Task: estimate the r2SCAN shifted to the HSE06 gap+SOC result for Na3Bi2ScS6 (C2/m).
Answer: refractive index at 589 nm (perpendicular to the ab plane) 2.87, refractive index at 589 nm (along a) 3.54 and refractive index at 589 nm (along b) 3.55

Q: What does r2SCAN+rVV10 shifted to the HSE06 gap give for Sr3GaSb3 (P21/c)?
A: The refractive index at 589 nm (along b) is 4.00, the refractive index at 589 nm (at 8° from a) is 4.04 and the refractive index at 589 nm (nearly perpendicular to the ab plane) is 4.16.

Task: estimate the r2SCAN+U+rVV10 shifted to the HSE06 gap result for Ni(OH)F (R3m).
Answer: refractive index at 589 nm (across c) 1.63 and refractive index at 589 nm (along c) 1.61

Q: What does r2SCAN shifted to the HSE06 gap give for NaAg4F5 (I4/m)?
A: The refractive index at 589 nm (across c) is 2.10 and the refractive index at 589 nm (along c) is 2.14.